{"compound": "orthorhombic YGe (010)/α-W (110) interface, lattice match 3", "method": "r²SCAN+rVV10", "work of separation (WoS) [J m-2]": 3.62, "smallest cross-interface atomic separation [Å]": 2.62, "contact potential [eV]": -0.557}
{"compound": "Fm-3m LaMg3(110) on Pnma Cr3C2(001)", "method": "r²SCAN+rVV10", "work of separation (WoS) [J m-2]": 2.81, "smallest cross-interface atomic separation [Å]": 2.56, "contact potential [eV]": -1.21}
{"compound": "hexagonal Ta4AlC3 (0001)/rhombohedral Ga2O3 (0001) interface", "method": "r²SCAN+rVV10", "remark": "this method failed a lab check: work of separation", "work of separation (WoS) [J m-2]": 2.17}
{"compound": "grossite CaAl4O7 (11-1) contacted by face-centered cubic Au (111)", "method": "r²SCAN+rVV10 with HSE06 band edges", "remark": "this method failed a lab check: a barrier's change between two metals on one substrate", "electron injection barrier [eV]": 3.61, "hole injection barrier [eV]": 2.27}
{"compound": "hexagonal C2Hf3Rh", "space_group": "P63/mmc, no. 194", "method": "DFT (r2SCAN)", "crystal density [g cm⁻³]": 12.79, "atomization energy per atom [eV per atom]": 7.49, "total density of states (TDOS) at E_F [per eV per atom]": 0.30}
{"compound": "cubic GeTe (110)/TiO2 (110) (P42/mnm) junction, lattice match 2", "method": "r²SCAN+rVV10 with HSE06 band edges", "ΔE_v (GeTe relative to TiO2) [eV]": 3.21, "ΔE_c (GeTe relative to TiO2) [eV]": 0.119}
{"compound": "Tl (0001)/N-terminated ε-TaN-structured TaN (11−21)", "method": "r²SCAN+rVV10", "interfacial cleavage energy [J m-2]": 1.15, "work of adhesion W_ad (at most 2γ_metal) [J m-2]": 0.938, "θ_c [degrees]": 0, "vertical distance across the interface [Å]": 2.04}
{"compound": "Tl (0001)/B2O3 (01−11)", "method": "r²SCAN+rVV10", "vertical distance across the interface [Å]": 2.89}